r2SCAN on HSE06 geometries run on h-boron nitride in P6_3/mmc, beryllium at the boron position, at the measured lattice, charge 0, spin 1/2, about C2v symmetry, nucleus: Be with 3 N at 1.54 to 1.58 Å, part of the defect, 1.58 Å from the atom with the most spin finished: isotropic hyperfine coupling constant for ⁹Be = 3.46 MHz, ⁹Be dipolar HFC constant A_dip (A∥ = A_iso + 2A_dip) = -0.62 MHz, e²qQ/h (⁹Be) = 2.33 MHz, spin density integrated over the atom's Voronoi cell = -0.007 electrons
r2SCAN on HSE06 geometries run on β-Ga2O3 in C2/m, Be on Ga's site next to Ge on Ga's site, charge +1, spin 1/2, on the Ga site with 4 O at a mean 1.84 Å and the Ga site with 4 O at a mean 1.84 Å, about C1 symmetry, nucleus: Be with 4 O at 1.60 to 1.90 Å, part of the defect, 1.9 Å from the atom with the most spin finished: isotropic hyperfine coupling constant for ⁹Be = 2.95 MHz, ⁹Be dipolar HFC constant A_dip (A∥ = A_iso + 2A_dip) = -1.00 MHz, e²qQ/h (⁹Be) = 1.01 MHz, spin density integrated over the atom's Voronoi cell = -0.008 electrons